{"compound": "hexagonal tantalum mononitride", "space_group": "No. 187", "system": "WC-type phase, under pure shear stress on (0001) along [2-1-10]", "method": "RPBE", "τ_true(γ = 1.4%) [GPa]": 3.12, "τ_true(γ = 3.5%) [GPa]": 7.74, "τ_true(γ = 7%) [GPa]": 15.1, "τ_true(γ = 10.5%) [GPa]": 21.6, "τ_true(γ = 14%) [GPa]": 27.1}
{"compound": "cubic ruthenium aluminide", "space_group": "No. 221", "system": "pure shear stress on the (112) plane in the [11-1] direction", "method": "RPBE", "τ_true(γ = 1.4%) [GPa]": 1.25, "τ_true(γ = 3.5%) [GPa]": 3.17, "τ_true(γ = 7%) [GPa]": 6.44, "τ_true(γ = 10.5%) [GPa]": 9.75, "τ_true(γ = 14%) [GPa]": 12.8, "τ_true(γ = 17.5%) [GPa]": 15.5}
{"compound": "cubic boron nitride", "space_group": "No. 216", "system": "pure shear stress on the (111) plane in the [-1-12] direction", "method": "r2SCAN", "τ_true(γ = 21%) [GPa]": 82.9, "τ_true(γ = 23.2%) [GPa]": 88.7, "τ_true(γ = 24%) [GPa]": 89.8, "τ_true(γ = 24.5%) [GPa]": 90.2, "τ_true(γ = 24.9%) [GPa]": 87.2}
{"compound": "AlN", "space_group": "P63mc", "system": "ordered alloy with Zn on 1 of 8 Al sites, wurtzite structure, neutral Al7ZnN8 cell of symmetry P3m1, in shear on (10-10) along [-12-10], other stresses relaxed", "method": "RPBE", "remark": "the magnetic moment jumps along the path", "τ_true(γ = 21%) [GPa]": 15.0, "τ_true(γ = 24.5%) [GPa]": 15.4, "τ_true(γ = 26.2%) [GPa]": 15.2, "τ_true(γ = 28%) [GPa]": 14.1}
{"compound": "cubic magnesia", "space_group": "No. 225", "system": "pure shear stress on the (001) plane in the [110] direction", "method": "r2SCAN", "τ_true(γ = 1.4%) [GPa]": 2.23, "τ_true(γ = 3.5%) [GPa]": 5.54, "τ_true(γ = 7%) [GPa]": 10.8, "τ_true(γ = 10.5%) [GPa]": 15.7, "τ_true(γ = 14%) [GPa]": 19.9, "τ_true(γ = 17.5%) [GPa]": 23.1}
{"compound": "orthorhombic titanium disilicide", "space_group": "No. 70", "system": "structure type C54, axis convention c > a > b, shear plane (001), shear direction [110], other σij = 0", "method": "r2SCAN", "τ_true(γ = 1.4%) [GPa]": 1.22, "τ_true(γ = 3.5%) [GPa]": 3.05, "τ_true(γ = 7%) [GPa]": 6.17, "τ_true(γ = 10.5%) [GPa]": 9.28, "τ_true(γ = 14%) [GPa]": 12.1, "τ_true(γ = 17.5%) [GPa]": 14.5}
{"compound": "cubic tantalum metal", "space_group": "No. 229", "system": "pure shear stress on the (110) plane in the [1-10] direction", "method": "RPBE", "τ_true(γ = 14%) [GPa]": 4.41, "τ_true(γ = 17.5%) [GPa]": 5.73}
{"compound": "silicon", "space_group": "No. 227", "system": "ordered alloy formed by replacing 1 out of every 16 Si atoms with Te, neutral Si15Te supercell, space group F-43m, (111)[11-2] shear, all other stress components relaxed", "method": "r2SCAN", "τ_true(γ = 1.4%) [GPa]": 0.47, "τ_true(γ = 3.5%) [GPa]": 1.10, "τ_true(γ = 7%) [GPa]": 1.85, "τ_true(γ = 8.8%) [GPa]": 2.18, "τ_true(γ = 10.5%) [GPa]": 2.52, "τ_true(γ = 14%) [GPa]": 3.18}
{"compound": "CaF2", "space_group": "Fm-3m", "system": "fluorite-type structure, in shear on (001) along [100], other stresses relaxed", "method": "r2SCAN", "remark": "past the first instability in r2SCAN", "τ_true(γ = 24.5%) [GPa]": 8.36, "τ_true(γ = 28%) [GPa]": 9.31, "τ_true(γ = 31.5%) [GPa]": 10.1, "τ_true(γ = 35%) [GPa]": 10.7, "τ_true(γ = 38.5%) [GPa]": 11.0, "τ_true(γ = 42%) [GPa]": 11.1}
{"compound": "tetragonal tungsten disilicide", "space_group": "No. 139", "system": "C11b phase, pure shear stress on the (001) plane in the [110] direction", "method": "RPBE", "τ_true(γ = 21%) [GPa]": 31.6, "τ_true(γ = 24.5%) [GPa]": 33.6, "τ_true(γ = 28%) [GPa]": 34.1, "τ_true(γ = 29.8%) [GPa]": 33.4, "τ_true(γ = 31.5%) [GPa]": 32.4}
{"compound": "hexagonal gallium(III) nitride", "space_group": "No. 186", "system": "B4 structure, fully relaxed (pure) shear in the (10-10)[0001] system", "method": "r2SCAN", "τ_true(γ = 1.4%) [GPa]": 1.34, "τ_true(γ = 3.5%) [GPa]": 3.38, "τ_true(γ = 7%) [GPa]": 6.75, "τ_true(γ = 10.5%) [GPa]": 10.1, "τ_true(γ = 14%) [GPa]": 13.4, "τ_true(γ = 17.5%) [GPa]": 16.5}
{"compound": "RhAl", "space_group": "Pm-3m", "system": "in shear on (112) along [-1-11], other stresses relaxed", "method": "RPBE", "τ_true(γ = 1.4%) [GPa]": 1.15, "τ_true(γ = 3.5%) [GPa]": 2.37, "τ_true(γ = 7%) [GPa]": 3.67, "τ_true(γ = 10.5%) [GPa]": 5.29, "τ_true(γ = 14%) [GPa]": 6.78, "τ_true(γ = 17.5%) [GPa]": 8.22}
{"compound": "trigonal lanthanum(III) oxide", "space_group": "No. 164", "system": "A-type structure, in shear on (11-20) along [0001], other stresses relaxed", "method": "RPBE", "remark": "the indices depend on the axes' setting, which may be turned 180° about c from the usual one", "τ_true(γ = 42%) [GPa]": 5.79, "τ_true(γ = 45.5%) [GPa]": 5.91, "τ_true(γ = 46.4%) [GPa]": 5.90}
{"compound": "germanium", "space_group": "No. 227", "system": "ordered alloy formed by replacing 1 out of every 2 Ge atoms with Si, neutral GeSi supercell, space group F-43m, (111)[11-2] shear, all other stress components relaxed", "method": "RPBE", "τ_true(γ = 1.4%) [GPa]": 0.66, "τ_true(γ = 3.5%) [GPa]": 1.61, "τ_true(γ = 7%) [GPa]": 3.03, "τ_true(γ = 10.5%) [GPa]": 4.25, "τ_true(γ = 14%) [GPa]": 5.18, "τ_true(γ = 17.5%) [GPa]": 5.82}
{"compound": "cubic metallic rhodium", "space_group": "No. 225", "system": "pure shear stress on the (001) plane in the [100] direction", "method": "r2SCAN", "τ_true(γ = 15.8%) [GPa]": 18.2, "τ_true(γ = 17.5%) [GPa]": 16.9}
{"compound": "Al2O3", "space_group": "R-3c", "system": "corundum-type structure, in shear on (11-20) along [1-100], other stresses relaxed", "method": "PBEsol", "τ_true(γ = 1.4%) [GPa]": 2.14, "τ_true(γ = 3.5%) [GPa]": 5.32, "τ_true(γ = 7%) [GPa]": 10.3, "τ_true(γ = 10.5%) [GPa]": 14.7, "τ_true(γ = 14%) [GPa]": 18.0}
{"compound": "hexagonal carbon", "space_group": "No. 194", "system": "graphite-like structure, under pure shear stress on (0001) along [1-100]", "method": "r²SCAN+rVV10", "remark": "so low a stress is rough, and there may be a later peak", "τ_true(γ = 1.4%) [GPa]": 0.06, "τ_true(γ = 3.5%) [GPa]": 0.15, "τ_true(γ = 5.2%) [GPa]": 0.22, "τ_true(γ = 6.1%) [GPa]": 0.25, "τ_true(γ = 6.6%) [GPa]": 0.26}
{"compound": "cubic tungsten", "space_group": "No. 229", "system": "pure shear stress on the (110) plane in the [001] direction", "method": "r2SCAN", "τ_true(γ = 21%) [GPa]": 25.4, "τ_true(γ = 24.5%) [GPa]": 27.9, "τ_true(γ = 28%) [GPa]": 29.5, "τ_true(γ = 31.5%) [GPa]": 30.3, "τ_true(γ = 35%) [GPa]": 30.0, "τ_true(γ = 38.5%) [GPa]": 28.2}
{"compound": "cubic platinum", "space_group": "No. 225", "system": "pure shear stress on the (111) plane in the [-1-12] direction", "method": "RPBE", "remark": "sensitive to the electronic smearing; past the first instability in r2SCAN", "τ_true(γ = 7%) [GPa]": 3.07, "τ_true(γ = 10.5%) [GPa]": 3.81, "τ_true(γ = 14%) [GPa]": 4.26, "τ_true(γ = 16.2%) [GPa]": 4.35, "τ_true(γ = 17.5%) [GPa]": 4.31, "τ_true(γ = 19.2%) [GPa]": 4.18}
{"compound": "cubic nickel monoaluminide", "space_group": "No. 221", "system": "pure shear stress on the (123) plane in the [11-1] direction", "method": "r2SCAN", "τ_true(γ = 1.4%) [GPa]": 0.80, "τ_true(γ = 3.5%) [GPa]": 2.10, "τ_true(γ = 7%) [GPa]": 4.30, "τ_true(γ = 10.5%) [GPa]": 6.51, "τ_true(γ = 14%) [GPa]": 8.36, "τ_true(γ = 17.5%) [GPa]": 9.88}
{"compound": "cubic cobalt disilicide", "space_group": "No. 225", "system": "fluorite-type structure, under a constant hydrostatic pressure of 4 GPa, in shear on (001) along [110], other stresses relaxed, stress and strain counted from the hydrostatic state", "method": "RPBE", "remark": "past the first instability in r2SCAN", "τ_true(γ = 21%) [GPa]": 14.4, "τ_true(γ = 24.5%) [GPa]": 17.9, "τ_true(γ = 28%) [GPa]": 21.0, "τ_true(γ = 31.5%) [GPa]": 23.2, "τ_true(γ = 35%) [GPa]": 24.1, "τ_true(γ = 38.5%) [GPa]": 23.8}
{"compound": "hexagonal silicon carbide", "space_group": "No. 186", "system": "4H polytype, pure shear stress on the (10-11) plane in the [-12-10] direction", "method": "PBEsol", "τ_true(γ = 21%) [GPa]": 31.4, "τ_true(γ = 24.5%) [GPa]": 33.3, "τ_true(γ = 28%) [GPa]": 34.1, "τ_true(γ = 31.5%) [GPa]": 33.7, "τ_true(γ = 35%) [GPa]": 31.6}
{"compound": "hexagonal ruthenium metal", "space_group": "No. 194", "system": "shear plane (0001), shear direction [1-100], isotropic tension held at 2 GPa, remaining stresses relaxed, with the hydrostatically expanded crystal as the stress and strain reference", "method": "RPBE", "τ_true(γ = 1.4%) [GPa]": 2.44, "τ_true(γ = 3.5%) [GPa]": 6.01, "τ_true(γ = 7%) [GPa]": 11.3, "τ_true(γ = 10.5%) [GPa]": 14.7, "τ_true(γ = 12.2%) [GPa]": 15.5, "τ_true(γ = 14%) [GPa]": 15.1}
{"compound": "tetragonal molybdenum disilicide", "space_group": "No. 139", "system": "C11b structure, (110)[1-11] shear superimposed on a constant hydrostatic tensile stress of 2 GPa, other stress components relaxed, stress and strain relative to the hydrostatic state", "method": "PBEsol", "τ_true(γ = 1.4%) [GPa]": 2.57, "τ_true(γ = 3.5%) [GPa]": 6.39, "τ_true(γ = 7%) [GPa]": 12.4, "τ_true(γ = 10.5%) [GPa]": 17.8, "τ_true(γ = 14%) [GPa]": 22.2, "τ_true(γ = 17.5%) [GPa]": 25.6}
{"compound": "cubic niobium metal", "space_group": "No. 229", "system": "pure shear stress on the (001) plane in the [100] direction", "method": "r2SCAN", "remark": "the structure may change to another form before the highest stress", "τ_true(γ = 17.5%) [GPa]": 5.81, "τ_true(γ = 21%) [GPa]": 8.12, "τ_true(γ = 24.5%) [GPa]": 10.4, "τ_true(γ = 28%) [GPa]": 12.4, "τ_true(γ = 29.8%) [GPa]": 13.0}
{"compound": "indium(III) phosphide", "space_group": "No. 216", "system": "ordered alloy formed by replacing 1 out of every 8 P atoms with S, neutral In8P7S supercell, space group F-43m, (111)[11-2] shear, all other stress components relaxed", "method": "RPBE", "τ_true(γ = 42%) [GPa]": 3.09, "τ_true(γ = 45.5%) [GPa]": 3.07, "τ_true(γ = 47.2%) [GPa]": 3.06, "τ_true(γ = 49%) [GPa]": 2.90}
{"compound": "cubic molybdenum", "space_group": "No. 229", "system": "shear plane (112), shear direction [-1-11], isotropic tension held at 2 GPa, remaining stresses relaxed, with the hydrostatically expanded crystal as the stress and strain reference", "method": "PBEsol", "τ_true(γ = 1.4%) [GPa]": 1.93, "τ_true(γ = 3.5%) [GPa]": 4.75, "τ_true(γ = 7%) [GPa]": 9.00, "τ_true(γ = 10.5%) [GPa]": 12.7, "τ_true(γ = 14%) [GPa]": 15.1, "τ_true(γ = 17.5%) [GPa]": 16.0}
{"compound": "rhombohedral lithium tantalate", "space_group": "No. 161", "system": "LiNbO3-type phase, under pure shear stress on (0001) along [2-1-10]", "method": "PBEsol", "τ_true(γ = 1.4%) [GPa]": 1.29, "τ_true(γ = 3.5%) [GPa]": 3.20, "τ_true(γ = 7%) [GPa]": 6.07, "τ_true(γ = 10.5%) [GPa]": 8.30, "τ_true(γ = 12.2%) [GPa]": 8.96, "τ_true(γ = 14%) [GPa]": 9.23}
{"compound": "LiNbO3", "space_group": "R3c", "system": "LiNbO3-type structure, in shear on (0001) along [2-1-10], other stresses relaxed", "method": "RPBE", "τ_true(γ = 1.4%) [GPa]": 0.37, "τ_true(γ = 3.5%) [GPa]": 1.00, "τ_true(γ = 7%) [GPa]": 2.16, "τ_true(γ = 8.8%) [GPa]": 2.56, "τ_true(γ = 10.5%) [GPa]": 2.68, "τ_true(γ = 11.4%) [GPa]": 2.62}
{"compound": "cubic purple gold", "space_group": "No. 225", "system": "CaF2-type, under pure shear stress on (001) along [100]", "method": "PBEsol", "remark": "the structure may change to another form before the highest stress", "τ_true(γ = 10.5%) [GPa]": 3.46, "τ_true(γ = 14%) [GPa]": 4.13, "τ_true(γ = 14.9%) [GPa]": 4.06, "τ_true(γ = 15.8%) [GPa]": 4.04, "τ_true(γ = 17.5%) [GPa]": 4.19, "τ_true(γ = 19.2%) [GPa]": 4.06}
{"compound": "tetragonal zirconium oxide", "space_group": "No. 137", "system": "tetragonal structure, in shear on (010) along [001], other stresses relaxed", "method": "r2SCAN", "τ_true(γ = 5.7%) [GPa]": 0.81, "τ_true(γ = 6.1%) [GPa]": 0.78, "τ_true(γ = 7%) [GPa]": 0.55}
{"compound": "cubic iridium", "space_group": "No. 225", "system": "pure shear stress on the (111) plane in the [1-10] direction", "method": "PBEsol", "remark": "past the first instability in r2SCAN", "τ_true(γ = 12.2%) [GPa]": 21.9, "τ_true(γ = 14%) [GPa]": 23.0, "τ_true(γ = 14.9%) [GPa]": 23.1, "τ_true(γ = 15.8%) [GPa]": 23.0, "τ_true(γ = 17.5%) [GPa]": 21.9}